## clean CoSi2(111) surface with Si–Co–Si trilayer termination, C atom (bonded to H and 2 C, and to Co of the surface) of intact adsorbed hexafluoroacetylacetone (enol), at a coverage of 0.91/nm²
RPBE ΔSCF on r2SCAN+rVV10 geometries results
remark: its lab check passed, but had no case like this
core-level C 1s binding energy (from the Fermi level, calibrated to one measured line): 284.30 eV

## bare, unpassivated (100) TiN, C atom (bonded to 3 H and N; one of 6 alike) of intact adsorbed ZrCp(NMe2)3, at a coverage of 0.86/nm²
r2SCAN ΔSCF on r2SCAN+rVV10 geometries results
remark: its lab check passed, but had no case like this
core-level C 1s binding energy (from the Fermi level, calibrated to one measured line): 286.31 eV